Relaxed structures from a DFT study of N on O's site in amorphous Ga-Zn oxide (Ga:Zn = 2:1)

They can include metastable forms and reference structures, such as a clean host or a free molecule. Learned potentials proposed many of the starting structures, and made any amorphous part.

A periodic cell (Ga48NO95Zn24, charge -1), relaxed in r2SCAN:
168
Lattice="12.9038 0 0 0 12.9038 0 0 0 12.9038" pbc="T T T"
Zn 2.386 4.746 0.069
O 8.973 0.152 0.188
Ga 5.561 2.75 0.162
O 10.813 2.69 0.206
Ga 12.186 10.916 0.225
Ga 9.043 3.382 0.315
O 9.442 5.19 0.304
Ga 12.274 7.687 0.324
O 5.779 0.734 0.379
O 0.571 4.062 0.378
O 6.23 5.983 0.458
Ga 4.854 9.306 0.493
O 4.349 11.058 0.572
O 3.709 3.194 0.72
O 1.811 0.833 1.057
O 11.511 12.458 1.093
O 9.195 10.295 1.205
O 6.476 8.898 1.292
O 11.89 9.325 1.276
Ga 9.711 12.022 1.523
O 11.873 6.41 1.58
Ga 5.261 12.271 1.592
Ga 6.981 7.044 1.683
Ga 2.02 7.754 1.668
O 3.746 8.41 1.7
O 2.059 5.934 1.852
Ga 10.059 6.105 1.895
Zn 12.89 0.695 1.951
O 8.882 2.628 2.016
O 5.9 3.084 1.991
Zn 0.283 4.997 2.032
O 8.761 7.357 1.986
Ga 7.696 9.937 2.13
O 6.862 11.667 2.343
Ga 4.125 3.438 2.496
Zn 10.665 2.991 2.551
Ga 2.567 0.625 2.739
O 12.303 2.263 2.952
Ga 7.413 2.973 3.029
O 1.044 8.586 3.026
O 4.088 12.519 3.009
Ga 12.168 9.104 3.091
O 10.242 4.812 3.177
O 6.042 7.044 3.296
O 9.411 12.284 3.303
Ga 4.594 8.121 3.362
O 1.022 12.791 3.407
O 3.091 2.254 3.49
O 4.111 4.758 3.688
O 11.008 7.855 3.816
Ga 7.671 12.6 3.789
O 7.517 4.554 3.903
O 8.095 9.451 3.875
O 7.135 1.413 4
O 0.591 4.693 3.958
Zn 2.398 5.632 3.966
O 5.063 9.796 4.007
O 11.945 10.673 4.045
O 3.195 7.454 4.341
Zn 5.797 5.381 4.373
Ga 0.167 2.948 4.484
Zn 3.771 11.224 4.537
Ga 9.403 8.267 4.631
Ga 9.188 5.086 4.735
Zn 12.183 6.336 4.709
O 1.914 10.585 4.824
Zn 10.222 11.145 4.778
Ga 0.441 11.707 4.764
Ga 1.793 8.68 4.891
Ga 6.622 9.919 4.967
O 8.513 6.78 5.141
O 7.127 11.658 5.292
O 1.332 1.823 5.434
Ga 3.048 2.427 5.403
O 0.747 7.245 5.424
Zn 6.194 1.8 5.61
O 10.872 5.458 5.71
O 4.32 1.25 5.913
O 12.019 2.714 5.985
O 9.081 3.633 6.033
O 9.814 9.485 6.002
O 9.594 12.363 6.106
O 6.191 3.573 6.241
O 2.959 4.067 6.214
O 5.22 6.171 6.157
O 12.557 12.552 6.235
Zn 7.029 6.878 6.361
O 6.569 8.781 6.379
Zn 3.65 7.159 6.491
O 4.365 11.362 6.46
O 2.736 8.836 6.581
Ga 10.835 3.901 6.665
Ga 0.245 1.346 6.947
Ga 7.95 12.257 7.018
Zn 4.79 4.493 7.115
Ga 4.904 0.065 7.228
O 6.676 0.681 7.161
Ga 7.69 3.857 7.223
O 12.6 9.049 7.293
Zn 0.699 7.398 7.424
Ga 10.852 12.58 7.414
Ga 10.833 9.363 7.516
Ga 3.304 10.26 7.517
O 2.353 6.457 7.739
O 7.509 5.622 7.762
Ga 2.261 4.676 7.863
O 11.579 1.21 8.107
Ga 6.325 9.34 8.073
O 7.052 11.022 8.194
O 1.478 1.286 8.338
O 10.813 4.09 8.449
O 11.233 11.045 8.4
Zn 0.345 10.367 8.541
O 2.037 11.155 8.454
O 9.047 12.861 8.528
O 0.718 4.077 8.596
O 4.581 9.372 8.683
O 7.876 3.021 8.818
O 3.826 4.126 8.764
O 4.401 0.131 8.942
O 12.471 6.715 8.972
O 7.24 8.111 9.145
O 10.247 8.533 9.111
Ga 12.177 4.968 9.322
Zn 2.473 12.823 9.308
Ga 8.351 1.382 9.406
Ga 7.224 6.187 9.471
Zn 1.409 2.589 9.732
Zn 9.438 3.933 9.814
Ga 11.429 1.488 9.891
Ga 7.18 11.522 10.016
Ga 11.796 7.978 10.121
Ga 8.675 8.786 10.12
O 0.261 9.225 10.2
O 8.754 5.624 10.32
O 5.718 5.729 10.326
Zn 10.512 11.316 10.269
O 8.691 10.59 10.434
Zn 4.753 1.069 10.53
O 9.732 2.088 10.482
Ga 4.569 9.65 10.521
O 7.178 0.434 10.591
Ga 4.07 4.207 10.588
O 12.684 2.412 10.838
O 11.43 12.873 10.89
O 11.339 4.824 10.996
O 5.811 10.867 10.95
O 2.446 3.313 11.138
O 2.981 0.408 11.246
O 5.165 2.794 11.246
O 2.955 10.127 11.162
Ga 1.361 9.432 11.627
Ga 9.7 6.329 11.717
O 8.526 7.929 11.73
O 3.651 5.569 11.821
N 11.133 7.546 11.816
O 4.906 8.326 11.831
Ga 5.247 6.486 11.941
O 11.009 10.406 11.886
Ga 12.151 3.624 12.127
Ga 7.442 0.818 12.421
Zn 10.697 0.843 12.401
Zn 2.805 11.783 12.384
Zn 2.435 1.917 12.486
O 7.514 2.685 12.5
Zn 9.799 9.122 12.653
O 1.032 10.92 12.716
O 1.193 8.008 12.885

A periodic cell (Ga48NO95Zn24, charge -1), relaxed in HSE06:
168
Lattice="12.9038 0 0 0 12.9038 0 0 0 12.9038" pbc="T T T"
Zn 2.389 4.733 0.055
O 8.968 0.156 0.205
Ga 5.562 2.738 0.164
O 10.806 2.695 0.201
Ga 12.186 10.917 0.226
Ga 9.041 3.382 0.319
O 9.437 5.188 0.295
Ga 12.255 7.696 0.328
O 5.786 0.728 0.383
O 0.565 4.07 0.366
O 6.228 6 0.452
Ga 4.855 9.306 0.49
O 4.363 11.058 0.559
O 3.714 3.182 0.722
O 1.792 0.847 1.077
O 11.507 12.451 1.097
O 9.181 10.305 1.206
O 6.473 8.911 1.296
O 11.889 9.334 1.282
Ga 9.711 12.022 1.527
O 11.855 6.417 1.579
Ga 5.258 12.266 1.591
Ga 6.975 7.059 1.673
Ga 2.013 7.77 1.663
O 3.736 8.429 1.697
O 2.054 5.952 1.836
Ga 10.045 6.1 1.884
Zn 12.881 0.696 1.973
O 8.873 2.636 2.018
O 5.899 3.074 1.989
Zn 0.28 5.016 2.012
O 8.753 7.351 1.967
Ga 7.692 9.944 2.139
O 6.853 11.666 2.353
Ga 4.128 3.414 2.495
Zn 10.648 2.993 2.572
Ga 2.561 0.618 2.742
O 12.28 2.259 2.977
Ga 7.407 2.968 3.032
O 1.037 8.587 3.023
O 4.074 12.504 2.993
Ga 12.168 9.114 3.094
O 10.215 4.816 3.169
O 6.023 7.049 3.272
O 9.401 12.277 3.302
Ga 4.585 8.131 3.355
O 1.023 12.793 3.423
O 3.105 2.235 3.496
O 4.103 4.74 3.673
O 11.005 7.873 3.818
Ga 7.668 12.598 3.793
O 7.502 4.538 3.919
O 0.592 4.693 3.94
Zn 2.402 5.635 3.91
O 8.093 9.443 3.875
O 7.136 1.409 3.999
O 5.066 9.789 4.02
O 11.947 10.678 4.049
Zn 5.783 5.394 4.347
O 3.187 7.455 4.325
Ga 0.163 2.96 4.487
Zn 3.768 11.214 4.54
Ga 9.405 8.267 4.64
Ga 9.176 5.089 4.733
Zn 12.18 6.352 4.701
O 1.906 10.58 4.822
Zn 10.222 11.15 4.782
Ga 0.44 11.706 4.77
Ga 1.793 8.68 4.891
Ga 6.628 9.912 4.97
O 8.51 6.782 5.138
O 7.142 11.645 5.291
O 1.328 1.841 5.436
Ga 3.048 2.42 5.407
O 0.73 7.271 5.428
Zn 6.198 1.792 5.615
O 10.87 5.458 5.687
O 4.319 1.246 5.908
O 12.027 2.731 5.995
O 9.085 3.648 6.037
O 9.827 9.48 6.005
O 5.229 6.165 6.141
O 9.597 12.36 6.116
O 2.974 4.045 6.236
O 12.558 12.559 6.236
O 6.203 3.546 6.279
Zn 7.032 6.878 6.373
O 6.577 8.785 6.387
Zn 3.651 7.15 6.474
O 4.358 11.367 6.466
O 2.762 8.841 6.561
Ga 10.836 3.916 6.655
Ga 0.24 1.35 6.943
Ga 7.954 12.254 7.022
Zn 4.798 4.487 7.108
Ga 4.901 0.068 7.223
O 6.671 0.66 7.153
Ga 7.702 3.856 7.235
O 12.603 9.055 7.307
Zn 0.699 7.398 7.425
Ga 10.852 12.584 7.419
Ga 10.841 9.369 7.52
Ga 3.312 10.253 7.516
O 2.356 6.456 7.723
O 7.506 5.617 7.771
Ga 2.278 4.681 7.87
O 11.579 1.209 8.113
Ga 6.333 9.343 8.078
O 7.07 11.017 8.201
O 1.457 1.291 8.344
O 10.829 4.12 8.432
O 11.234 11.049 8.398
O 2.049 11.138 8.462
O 9.049 12.866 8.524
O 0.74 4.098 8.617
Zn 0.351 10.36 8.557
O 4.591 9.371 8.682
O 7.913 3.013 8.818
O 3.836 4.147 8.774
O 4.388 0.168 8.928
O 12.473 6.722 8.976
O 7.251 8.11 9.138
O 10.251 8.539 9.109
Ga 12.189 4.979 9.319
Zn 2.469 12.826 9.283
Ga 8.374 1.38 9.421
Ga 7.233 6.186 9.476
Zn 1.398 2.602 9.739
Zn 9.469 3.939 9.806
Ga 11.443 1.472 9.898
Ga 7.189 11.52 10.019
Ga 11.792 7.974 10.126
Ga 8.68 8.787 10.109
O 0.255 9.218 10.21
O 8.761 5.625 10.321
O 5.732 5.74 10.33
Zn 10.518 11.305 10.271
O 8.693 10.584 10.437
Zn 4.721 1.082 10.53
O 9.754 2.089 10.482
Ga 4.57 9.639 10.518
O 7.211 0.424 10.6
Ga 4.074 4.204 10.593
O 12.69 2.388 10.856
O 5.807 10.864 10.923
O 11.421 12.867 10.899
O 11.359 4.812 10.983
O 2.461 3.3 11.142
O 2.97 0.397 11.246
O 2.957 10.094 11.17
O 5.171 2.795 11.251
Ga 1.354 9.423 11.63
Ga 9.68 6.343 11.722
O 8.526 7.938 11.719
O 3.656 5.568 11.813
N 11.126 7.537 11.816
O 4.915 8.328 11.832
Ga 5.246 6.487 11.935
O 11.017 10.396 11.889
Ga 12.148 3.617 12.121
Ga 7.444 0.817 12.425
Zn 10.684 0.845 12.404
Zn 2.81 11.758 12.363
Zn 2.428 1.899 12.492
O 7.515 2.678 12.509
Zn 9.784 9.135 12.651
O 1.027 10.915 12.705
O 1.173 8.014 12.891

A periodic cell (Ga48O96Zn24), relaxed in r2SCAN:
168
Lattice="12.9038 0 0 0 12.9038 0 0 0 12.9038" pbc="T T T"
Zn 2.4 4.751 0.11
O 8.892 0.168 0.218
Ga 5.527 2.772 0.22
O 10.747 2.783 0.243
Ga 12.337 7.636 0.325
O 5.725 0.762 0.434
Ga 8.97 3.493 0.408
O 0.602 3.994 0.395
O 9.446 5.275 0.358
O 6.309 5.994 0.505
Ga 4.863 9.326 0.492
O 4.341 11.073 0.62
O 3.69 3.21 0.771
O 11.469 12.561 0.927
O 1.804 0.835 1.071
O 11.593 9.066 1.201
O 6.49 8.924 1.313
O 9.143 10.424 1.253
O 11.866 6.261 1.435
Ga 9.746 12.114 1.556
Ga 7.004 7.077 1.743
Ga 2.032 7.767 1.684
O 3.757 8.422 1.701
Ga 5.225 12.294 1.654
Zn 12.863 0.671 1.904
O 2.022 5.946 1.853
Zn 0.286 4.927 2.05
Ga 10.091 6.164 1.983
O 8.853 2.674 2.072
O 5.876 3.097 2.051
O 8.761 7.377 2.171
Ga 7.654 10.011 2.171
O 6.825 11.711 2.415
Zn 10.657 3.009 2.584
Ga 4.097 3.442 2.554
Ga 2.528 0.618 2.763
O 12.277 2.223 2.963
O 0.977 8.605 2.974
Ga 12.076 9.058 2.979
Ga 7.382 2.971 3.1
O 4.04 12.51 3.058
O 10.245 4.825 3.229
O 6.039 7.067 3.335
O 9.426 12.343 3.338
Ga 4.598 8.151 3.369
O 0.965 12.782 3.387
O 3.084 2.234 3.531
O 4.064 4.784 3.72
O 10.999 7.746 3.78
O 8.093 9.486 3.902
Ga 7.678 12.61 3.851
O 7.49 4.543 3.985
O 0.575 4.628 3.969
Zn 2.343 5.655 3.993
O 11.888 10.617 3.979
O 7.134 1.414 4.069
O 5.079 9.8 4.06
O 3.177 7.485 4.31
Zn 5.768 5.398 4.375
Ga 0.171 2.874 4.497
Ga 9.364 8.201 4.542
Zn 3.763 11.214 4.577
Zn 12.159 6.271 4.722
Ga 0.398 11.645 4.694
Ga 9.183 5.052 4.793
O 1.893 10.56 4.807
Zn 10.162 11.076 4.755
Ga 1.761 8.67 4.858
Ga 6.627 9.906 5.04
O 8.522 6.745 5.197
Ga 3.075 2.362 5.446
O 0.781 7.165 5.353
O 7.147 11.646 5.354
O 1.353 1.76 5.452
Zn 6.23 1.768 5.704
O 10.883 5.401 5.777
O 4.355 1.185 5.947
O 12.036 2.636 6.021
O 9.823 9.407 5.955
O 9.083 3.586 6.081
O 9.604 12.296 6.143
O 5.217 6.153 6.177
O 12.585 12.49 6.218
O 2.982 3.987 6.272
O 6.202 3.522 6.355
Zn 7.029 6.835 6.391
O 6.617 8.752 6.45
Zn 3.639 7.141 6.474
O 4.397 11.308 6.493
O 2.697 8.805 6.586
Ga 10.844 3.825 6.694
Ga 0.287 1.294 6.964
Ga 7.982 12.188 7.089
Zn 4.794 4.482 7.15
Ga 4.945 0.008 7.267
O 6.729 0.635 7.258
Ga 7.712 3.829 7.294
O 12.591 8.951 7.282
Ga 10.955 12.489 7.337
Zn 0.714 7.311 7.353
Ga 10.822 9.287 7.468
Ga 3.346 10.188 7.535
O 2.353 6.397 7.713
O 7.521 5.598 7.818
Ga 2.276 4.621 7.901
O 11.634 1.075 8.158
Ga 6.383 9.265 8.162
O 7.061 10.97 8.266
O 1.483 1.238 8.383
Zn 0.398 10.302 8.448
O 11.26 10.966 8.359
O 10.842 3.937 8.494
O 2.085 11.092 8.487
O 9.091 12.738 8.638
O 0.74 4.016 8.655
O 4.611 9.287 8.712
O 3.844 4.127 8.813
O 7.947 2.963 8.879
O 12.435 6.622 8.875
O 4.428 0.102 8.974
O 10.278 8.522 9.137
Ga 12.175 4.898 9.317
O 7.301 8.082 9.305
Zn 2.507 12.775 9.316
Ga 8.348 1.293 9.424
Ga 7.266 6.145 9.534
Zn 1.439 2.538 9.786
Ga 11.494 1.387 9.919
Zn 9.462 3.858 9.868
Ga 11.899 7.979 9.969
O 0.38 9.149 10.114
Zn 10.353 11.268 10.107
Ga 7.113 11.489 10.088
Ga 8.761 8.754 10.251
O 8.825 5.601 10.35
O 5.769 5.685 10.399
Zn 4.742 1.086 10.542
O 9.783 1.948 10.522
Ga 4.558 9.584 10.544
O 7.158 0.417 10.635
Ga 4.082 4.21 10.631
O 8.609 10.548 10.565
O 12.689 2.32 10.913
O 11.307 4.748 11.011
O 5.716 10.88 10.995
O 11.411 12.756 11.017
O 2.969 0.424 11.243
O 2.447 3.322 11.171
O 5.157 2.788 11.296
O 2.989 10.05 11.289
O 11.509 7.266 11.638
Ga 1.317 9.477 11.633
O 11.104 10.215 11.646
Ga 9.897 6.219 11.703
O 3.68 5.569 11.873
O 8.981 7.913 11.861
O 4.996 8.304 11.859
Ga 5.285 6.461 12.003
Ga 12.16 3.583 12.174
Zn 10.428 1.038 12.334
Ga 12.111 11.537 12.354
Zn 2.859 11.783 12.36
Ga 7.367 0.85 12.463
Zn 2.429 1.927 12.52
O 7.494 2.722 12.547
O 0.941 11.092 12.49
O 1.202 8.076 12.902
Zn 9.958 9.262 12.888
